First-principles data

| compound | space group | functional | remark | computed band gap [eV] | expt. |
|---|---|---|---|---|---|
| CuCoAlO4 | P4122 | r²SCAN+U | - | 0.00 | - |
| VSbO4 | I41md | HSE06 | - | 1.69 | - |
| CaCuO2 | P4/mmm | HSE06 | - | 2.38 | band gap 1.5 eV |
| RbAgTeCl6 | P312 | HSE06 | - | 3.72 | - |
| neodymium metaborate | C2/c | HSE06 | 4f levels left out | 7.38 | - |
| Ag3Bi3SnS8 | R-3m | HSE06 | - | 1.22 | - |
| CeNp3O8 | Cmmm | HSE06 | - | 2.00 | - |
| CsNa2Gd2(BO3)(PO4)2 | Cmcm | r2SCAN | - | 5.07 | - |
| cadmium cyanamide | R-3m | HSE06 | - | 3.63 | - |
| indium monosulfide | I4/mmm | HSE06 | - | 0.62 | InS (orthorhombic, Pnnm): band gap 1.9 eV |
| LiCa2Br5 | Cmcm | HSE06 | - | 5.68 | - |
| Pt(HF2)F4 | C2/m | HSE06 | - | 2.09 | - |
| RbTl2MnS4 | I-42m | HSE06 | - | 0.00 | - |
| CaY2Si3O10 | P-1 | HSE06 | - | 6.82 | - |
| mercurous tungstate | C2/c | HSE06 | - | 2.79 | - |
| AgPbCuO4 | Imma | HSE06 | - | 0.85 | - |